[r²SCAN + a Boltzmann size-effect model] tetragonal Ni2B in I4/mcm, no. 140, (110) top surface, current along [1-11], single crystal with fully diffuse surfaces (remark: not checked against measurements; its bulk resistivity comes from a calculation that missed its lab check): electrical resistivity as a 5 nm thin film at 295 K = 18.4 micro-ohm cm, electrical resistivity as a 10 nm thin film at 295 K = 13.7 micro-ohm cm, electrical resistivity as a 20 nm thin film at 295 K = 11.1 micro-ohm cm
[DFT (r2SCAN)] interfacial S in the Rh(111)/Al2O3(0001) coincidence interface (alpha polymorph of Al2O3, Al-terminated), one solute atom per 0.75 nm², matched at 3:1 surface cells, rotated by 30°, Al2O3 strained by -2.2% and -2.2% (remark: not checked against measurements; an idealized interface, with no sites tried inside the Al2O3; the cell's two interfaces act on each other across the thin layer; the host has moments that may be an artifact): min E_seg vs. substitutional solute in bulk Rh (E_seg < 0: segregation favored) = -1.15 eV
[PBE0-D3(BJ) on r²SCAN+rVV10 geometries] non-crystalline GeS2, reaction Ge-S + H2O → Ge-OH + H-S of one molecule with one Ge-S bond, at one 2.23 Å bond picked as typical, with the attacked Ge bonded to 4 S, and the leaving S to 2 Ge at an angle of 109° to the bond (remark: not checked against measurements; a learned potential made the glass; other bonds change too): pre-reactive complex energy relative to the separated reactants (free molecule and empty glass) = -0.25 eV
[r²SCAN+rVV10] non-crystalline ZrO2, one H2O molecule, at one cell's lowest site, centred 1.54 Å from the nearest atom of the undisturbed glass, closest contact H to O 1.49 Å, at rest (remark: a learned potential made the glass; bonds of the glass change; for the intact gas, which may also react with the glass): harmonic wavenumber ν̃ of the 7th highest guest mode in a rigid glass matrix = 420 cm-1, harmonic wavenumber ν̃ of the 8th highest guest mode in a rigid glass matrix = 290 cm-1, harmonic wavenumber ν̃ of the 9th highest guest mode in a rigid glass matrix = 190 cm-1
[DFT (PBEsol)] polar orthorhombic (Pca21) ZrO2 with Y on 6.25% of the cation sites and Ta on 6.25% of the cation sites, (001) film at -2% biaxial strain, one quasi-random Zr28Y2Ta2O64 cell, uniform polarization reversal with the polar and spacer layers swapping roles (remark: not checked against measurements): ferroelectric switching barrier = 37.7 meV per formula unit, E_reversed − E_initial (dopants fixed in place) = -1.8 meV per formula unit, spontaneous polarisation along c, taken as half the switched charge = 60.2 μC/cm2
[DFT (r2SCAN)] amorphous InGaZnO4 (a-InGaZnO4), O atom (bonded to 1 In and 3 Zn; 2.46 Å from the defect) at interstitial H (charge -1; as H on metal; nearest metals Zn at 1.6 Å, Ga at 1.7 Å, Zn at 3.0 Å, Zn at 3.2 Å and Ga at 3.3 Å) (remark: such values missed their lab check; a learned potential made the glass; usually not the lowest form at this charge): ¹⁷O quadrupole coupling constant (C_Q) = 2.23 MHz, quadrupolar asymmetry parameter η_Q = 0.73
[r²SCAN+rVV10] a-Ta2O5 surface at a coverage of 4.7 OH/nm², band of the Ta-O stretch of OH bonded to Ta (the higher in wavenumber of 2 such; 3 modes per cell), 1.3 nm² cell (remark: such values missed their lab check in r2SCAN+rVV10; one small patch, and a learned potential made the glass): intensity-weighted centroid of the harmonic frequencies = 703 cm-1, harmonic frequency with H replaced by D = 692 cm-1
[r²SCAN+rVV10+SOC] freestanding 1T-ZrSe2 monolayer with one Se adatom (remark: one charge is never the lowest in HSE06 (negative U); such values missed their lab check): (0/−) charge transition level above the VBM = 1.21 eV, (0/−) charge transition level below the CBM = -0.52 eV, (0/-1) transition level referenced to vacuum = -4.62 eV, (−/2−) charge transition level above the VBM = 0.51 eV, (−/2−) charge transition level below the CBM = 0.18 eV, (-1/-2) transition level referenced to vacuum = -5.32 eV
[r²SCAN+rVV10] bare ruthenium(0001), MoO2Cl2 adsorbed on a full inhibitor layer of bis(dimethylamino)dimethylsilane (bound by SiMe2(NMe2)2 → SiC6H17N2* + ½ H2; 1.9 per nm²), less one molecule per cell,, 1.57 nm² cell: d(Mo_ads–Ru_surf), shortest = 2.62 Å, elevation of the precursor's Mo above the highest non-hydrogen atom of the undisturbed layer = -2.6 Å, Q_Bader(adsorbate) = -1.18 e
[LAK on r²SCAN geometries] amorphous In-Ga-Zn oxide (In:Ga:Zn = 4:2:3), In atom (neighbours O at 2.14, 2.16, 2.17, 2.21, 2.24 and 2.33 Å; nearest metal Zn at 3.15 Å; 2.84 Å from the defect) at interstitial H (charge 0; as H on metal; nearest metals Zn at 1.8 Å, Ga at 2.6 Å, Zn at 2.8 Å, In at 2.8 Å and In at 3.1 Å) (remark: a learned potential made the glass; the structure isn't a minimum in HSE06; the isotropic part lacks core polarization; this form is never the stable one in HSE06): isotropic hyperfine constant A_iso of ¹¹⁵In = -50.7 MHz, ¹¹⁵In hyperfine interaction along the principal axis of weakest coupling = -49.3 MHz, intermediate-magnitude principal value of the ¹¹⁵In hyperfine tensor = -51.0 MHz, A_max(¹¹⁵In) (hyperfine principal value of largest magnitude) = -52.0 MHz
[rev-vdW-DF2] the reaction Rh(Me-amd)* + H* → Rh* + HMe-amd* on Rh(111), HMe-amd: N,N'-dimethylacetamidine, Me-amd: N,N'-dimethylacetamidinate (remark: this method missed its lab check; the saddle is only one stage's, and another may be higher; DFT didn't follow the whole path): activation energy E_a (reference: reactants adsorbed separately) = 0.66 eV
[ωB97M-V//PBE0-D3(BJ)] gas-phase reaction [CuH]2 → 2 CuH (remark: not checked against measurements): enthalpy of dissociation at 298 K = 119.8 kJ mol⁻¹, ΔG (298 K, 1 bar) = 87 kJ mol⁻¹, ΔG (500 K, 1 bar) = 64 kJ mol⁻¹, ΔG (700 K, 1 bar) = 42 kJ mol⁻¹
[DFT (r2SCAN)] extra magnesium atom in amorphous hydrogenated silicon carbide (a-SiC:H) with H content of 42%, charge +2, Fermi level at mid-gap, mean over cells' lowest sites (remark: not checked against measurements; the glass is a bond-switching model): solution energy with respect to elemental bulk Mg = 2.86 eV, E_sol (ref. free Mg atom) = 1.15 eV
[PBE0-D3(BJ)//ωB97X-D3(BJ)] CrOI2 + O⁻ channel of DEA to gaseous CrO2I2 (remark: not checked against measurements; the double hybrid and the other functionals disagree): thermochemical threshold at 0 K = 2.36 eV
[r²SCAN with a full core hole] amorphous indium-gallium oxide (3:1 In:Ga), O atom (neighbours Ga at 1.88 Å (which has 4 O), Ga at 1.94 Å (5 O), In at 2.12 Å (5 O); 2.93 Å from the defect) at an O vacancy (charge 0; the missing O was bonded to 3 In and 1 Ga; nearest metals Ga at 1.6 Å, In at 1.9 Å, In at 2.4 Å, In at 2.5 Å and In at 3.7 Å), 1 eV broadening, energy scale calibrated to ZnO's measured peak (remark: such values missed their lab check; a learned potential made the glass): onset energy of the oxygen K-edge NEXAFS spectrum at the 0.25 Mb level = 531.44 eV, intensity-weighted mean energy of the O K-edge absorption (528–548 eV) = 539.17 eV, energy of the 1st of 5 peaks in the oxygen K-edge X-ray absorption spectrum = 532.9 eV, O K-edge NEXAFS peak energy (2nd peak out of 5) = 534.7 eV, photon energy at the 3rd of 5 O K-edge absorption maxima = 539.7 eV, oxygen K-edge absorption peak energy (4th of 5 peaks) = 541.6 eV
[r²SCAN+SOC + Boltzmann transport with a constant relaxation time] monoclinic WAl4 in Cm, no. 8, r2SCAN structure, axes c < a < b (remark: the same calculation in r2SCAN missed its lab check on Hall coefficients for a constant mean free path; the mean Hall coefficient's sign depends on the scattering that is assumed; so anisotropic that a polycrystal's value can lie far from the mean): low-field ordinary Hall constant at 295 K, averaged over field directions (positive if hole-like) = -4.02 ×10⁻¹⁰ m³/C
[DFT (r2SCAN)] amorphous indium-zinc oxide (1:1 In:Zn), In atom (neighbours O at 2.06, 2.06, 2.13, 2.15 and 2.46 Å; nearest metal Zn at 2.77 Å; 2.12 Å from the defect) at an O vacancy (charge +1; the missing O was bonded to 3 In and 1 Zn; nearest metals Zn at 1.8 Å, In at 2.1 Å, In at 2.1 Å, In at 2.9 Å and In at 3.1 Å) (remark: not checked against measurements; a learned potential made the glass; it may ionize in a larger cell; this method's Ga and In couplings were 30 to 70% too small in two measured radicals; the isotropic part lacks core polarization; this form is never the stable one in HSE06): isotropic hyperfine constant A_iso of ¹¹⁵In = -23.3 MHz, ¹¹⁵In hyperfine interaction along the principal axis of weakest coupling = -3.8 MHz, intermediate-magnitude principal value of the ¹¹⁵In hyperfine tensor = -32.0 MHz, A_max(¹¹⁵In) (hyperfine principal value of largest magnitude) = -34.2 MHz
[r²SCAN+rVV10 with PBEsol's Born charges and ε∞] TiO2 rutile with mixed substitutional and interstitial Be doping (1 Ti-site Be and 1 Be_i per 16 f.u.), lowest arrangement found, stress-free, space group C2/m, the ideal rutile cell's axes a ≤ b, single domain at 0 K and fixed strain (remark: this method missed its lab check; the rutile cell is partly reconstructed; the rutile cell can't hold a distortion that may lower it; undoped rutile TiO2 comes out much too soft): differential permittivity along c averaged over fields from −1 to +1 MV/cm = 183, induced polarisation along the c axis at 1 MV/cm = 16.10 μC/cm2, stored energy density U under an electric field of 1 MV/cm along c = 7.50 J/cm³
[scalar-relativistic Hartree-Fock] isolated Mg⁰–Ba⁰ atom pair, lowest electronic state found, head-on collision, by centre-of-mass energy (remark: not checked against measurements): r_min at 1000 eV = 0.543 Å, r_min at 3000 eV = 0.3628 Å
[LAK on r²SCAN geometries] amorphous indium gallium zinc oxide with an atomic ratio of In:Ga:Zn = 1:3:2, Ga atom (bonded to 4 O at 1.81 to 1.87 Å), defect-free, quenched sample 2 (remark: such values missed their lab check; a learned potential made the glass): C_Q (e²qQ/h) of ⁷¹Ga = 14.3 MHz
[PBE0-D3(BJ)//ωB97X-D3(BJ)] the gas-phase dissociative electron attachment e⁻ + Co(OAc)2 → Co(OAc) + OAc⁻ (remark: not checked against measurements): thermochemical threshold at 0 K = 1.72 eV
[a collision-limit estimate on CCSD(T)//PBE0-D3(BJ)] gas-phase reaction TeCl(hmds) → TeCl + hmds, hmds: bis(trimethylsilyl)amido (remark: not checked against measurements; spin-orbit coupling is treated only roughly): maximum possible log10 k∞ at 200 °C, k∞ in s⁻¹ = -9.5, maximum possible log10 k∞ at 300 °C, k∞ in s⁻¹ = -4.4, maximum possible log10 k∞ at 400 °C, k∞ in s⁻¹ = -0.9
[r²SCAN+rVV10] Nb/N co-substituted tetragonal ZrO2 of space group P42/nmc, with Nb on 3.12% of cation sites and N on 1.56% of anion sites, stress-free, one quasi-random Zr31NbO63N cell: Nb effective coordination number = 4.4, average bond length of Nb = 1.952 Å, Zr effective coordination number = 6.7, average bond length of Zr = 2.155 Å, O effective coordination number = 3.3, average bond length of O = 2.151 Å
[a collision-limit estimate on ωB97M(2)//PBE0-D3(BJ)] gas-phase reaction GaF3(AsH3) → GaF3 + AsH3 (remark: not checked against measurements): maximum possible log10 k∞ at 200 °C, k∞ in s⁻¹ = 9.0, maximum possible log10 k∞ at 300 °C, k∞ in s⁻¹ = 10.3, maximum possible log10 k∞ at 400 °C, k∞ in s⁻¹ = 11.3
[rev-vdW-DF2] orthorhombic Ni4B3: energy of a C2/c polymorph relative to this structure = 0.009 eV/atom
[transition-state theory on r²SCAN+rVV10] amorphous HfO2 with 6.7×10¹⁴ OH/cm², reaction [C5H9O2]* + HfCp(NMe2)3 → NMe2* + [C5H9O2]Hf(C5H5)(NMe2)2* (HfCp(NMe2)3 = (cyclopentadienyl)tris(dimethylamido)hafnium) at a full inhibitor layer of pivalic acid (bound by tBuCOOH + OH* → C5H9O2* + H2O; 3.3 per nm²), less one molecule per cell,, 1.19 nm² cell, gas at 10 Pa (remark: not checked against measurements; an unconfirmed saddle; one patch of a glass that a learned potential made; with estimated vibrations): Arrhenius activation energy for reaction from the adsorbed state (250 °C) = 2.01 eV, log10 A (s⁻¹), reaction from the adsorbed state, 250 °C = 9.5, log10 of the rate constant from the adsorbed state in s⁻¹ at 250 °C = -9.9, log10 of the reactive sticking probability at 250 °C = -19.6
[r²SCAN+rVV10] Si32P4O74 supercell representing PSG with Si/P = 8, reaction P-O + H2 → P-H + H-O of one molecule with one P-O bond, at one 1.58 Å bond picked for a low product, with the attacked P bonded to 4 O, and the leaving O to 1 P and 1 Si at an angle of 147° to the bond, in the product (remark: the glass is a bond-switching model): partial charge of the attacked phosphorus from Bader analysis = 3.49 e, Bader charge of the leaving oxygen = -1.46 e, Bader charge on the attacking H atom of the molecule = -0.49 e, Bader charge on the transferred H atom = 0.66 e
[harmonic transition-state theory on RPBE//rev-vdW-DF2] CH3CC* ⟶ CH2CC* + H* at the Ni-terminated (100) facet of δ-phase Ni2Si (lattice constants b < a < c): log10 of the rate constant of the forward reaction in s⁻¹ at 200 °C = -0.8, log10 of the rate constant of the forward reaction in s⁻¹ at 300 °C = 1.3, log10 of the rate constant of the forward reaction in s⁻¹ at 400 °C = 2.8, log10 of the reverse rate constant in s⁻¹ at 300 °C, per site at unit coverages = 8.0
[r²SCAN + transition-state theory with a kT/h prefactor] Si dangling bond with back-bonds to two Si and one O near the interface between SiO2 and Si0.75Ge0.25(001) pseudomorphic to Si, 0.7 Å into the Si0.75Ge0.25 from interface 2, total charge -1, reaction: Si-H + H in a bond of the channel → bare Si + H2 (remark: one path at one site in one model; the bonds that change differ from those named; the same calculation in HSE06 missed its lab check): log10 of the ZPE-corrected forward rate constant in s⁻¹ at 125 °C = 2.4, log10 of the ZPE-corrected forward rate constant in s⁻¹ at 400 °C = 6.9
[optB88-vdW//rev-vdW-DF2] bond scission of adsorbed CH2C(O)CHCC that gives CCCHCO* and CH2* on the Si-terminated (111) surface of CoSi2 (remark: not checked against measurements): reaction energy for separately adsorbed reactants and products = 0.85 eV
[r²SCAN-D4//ωB97X-D3(BJ)] gas-phase reaction Mo(MeCp)(CO)(NO) + SiH3OH → MoH(OSiH3)(MeCp)(CO)(NO), second reactant: a molecular model of a lone silanol, in its smallest model; surface modeled: silica (remark: not checked against measurements): ΔH‡(298 K) relative to separated reactants on the singlet surface = -44.6 kJ mol⁻¹
[RPBE on rescaled r²SCAN geometries] cubic NiAl in Pm-3m, no. 221, freestanding 0.65-nm-diameter nanowire oriented along the [111] direction, 14 atoms per repeat, as Al7Ni7, 300 K, current along the wire (remark: not checked against measurements): G_ball = 4.77 G₀, Sharvin conductance per unit cross section G_Sh/A = 1.08 ×10¹⁵ S/m², ballistic conductance per area normalized to the bulk value = 1.03, bulk-normalized conductivity (CRTA, same τ as bulk) = 0.825